Calculated properties

gaseous Al(CF3)Cl2, name: dichloro(trifluoromethyl)aluminium by r²SCAN-D4//ωB97X-D3(BJ) => adiabatic ionisation energy 10.24 eV
clean ruthenium (0001) surface, reaction NMe2* → MeN=CH2* + H* (ligand's decomposition on a metal; following HNMe2 → NMe2* + H), surface supercell of 1.01 nm² by transition-state theory on RPBE//r²SCAN+rVV10 => base-10 logarithm of the barrier-crossing rate constant in s⁻¹ at 100 °C 8.2, base-10 logarithm of the barrier-crossing rate constant in s⁻¹ at 200 °C 9.2, base-10 logarithm of the barrier-crossing rate constant in s⁻¹ at 300 °C 9.9, base-10 logarithm of the barrier-crossing rate constant in s⁻¹ at 400 °C 10.3